Calculations on a Xe atom (bonded to 2 F) of intact adsorbed XeF2 on bare anatase TiO2(101) (coverage 0.86 per nm²) with r2SCAN ΔSCF on r2SCAN+rVV10 geometries (remark: not checked against measurements; at best metastable, as a reacted form is lower) yield an initial-state component of the Xe 3d5/2 binding energy shift with respect to Xe coordinated by 2 F atoms in gaseous XeF2 of 0.70 eV.